Computed values

Crystal; Space group; Case; Theory; Remark; Result
Al3Sc; Pm-3m; L12 structure, under a constant hydrostatic pressure of 8 GPa, in tension along [100], other stresses relaxed, stress and strain counted from the hydrostatic state; r2SCAN; past the first instability in r2SCAN; "H(ε = 17.5%) − H(ε = 0) in tension 242.6 meV per atom; H(ε = 20%) − H(ε = 0) in tension 296.4 meV per atom; H(ε = 22.5%) − H(ε = 0) in tension 353.2 meV per atom; H(ε = 25%) − H(ε = 0) in tension 412.1 meV per atom; H(ε = 27.5%) − H(ε = 0) in tension 472.4 meV per atom; H(ε = 30%) − H(ε = 0) in tension 533.4 meV per atom"
ZnO; P63mc; wurtzite structure, under a constant hydrostatic tension of 2 GPa, in tension along [2-1-10], other stresses relaxed, stress and strain counted from the hydrostatic state; r2SCAN; -; "H(ε = 15%) − H(ε = 0) in tension 87.8 meV per atom; H(ε = 17.5%) − H(ε = 0) in tension 114.4 meV per atom; H(ε = 18.2%) − H(ε = 0) in tension 122.5 meV per atom; H(ε = 20%) − H(ε = 0) in tension 141.3 meV per atom"